Simulation summary

The (0001) surface of RbKBi(BO3)(CO3) [R-3m, No. 166] (against: Si) was studied in HSE06, as a correction to r2SCAN+rVV10, where its ionization energy (HSE06) equals 4.45 eV and its EA (HSE06) equals -0.22 eV.

PbF3 (2-1-16) [R-3, No. 148] was studied in HSE06, as a correction to r2SCAN+rVV10, where its ionization energy (HSE06) equals 8.78 eV and its HSE06 electron affinity of the most stable surface equals 4.91 eV.

Within HSE06, as a correction to r2SCAN, the (010) surface of La2MgZrO6 [P21/c] (against: GaAs) is found to have an ionization energy (HSE06) of 6.99 eV and an EA (HSE06) of 1.01 eV.

The (010) surface of BaCu2TiS4 [Pbcm] was studied in HSE06, as a correction to r2SCAN+rVV10, where its ionization energy (HSE06) equals 4.86 eV and its HSE06 electron affinity of the most stable surface equals 2.45 eV.